First-principles data

| Compound | System | Theory | Remark | QCC C_Q for Zn-67 [MHz] |
|---|---|---|---|---|
| low-density amorphous InGaZnO4 (5.24 g/cm³) | Zn atom (bonded to 4 O; 3.51 Å from the defect) at interstitial H (charge -1; as H on metal; nearest metals Ga at 1.6 Å, Ga at 1.8 Å, Ga at 2.6 Å, Zn at 2.7 Å and Zn at 3.4 Å) | LAK on r2SCAN geometries | such values missed their lab check; a learned potential made the glass; usually not the lowest form at this charge | -24.0 |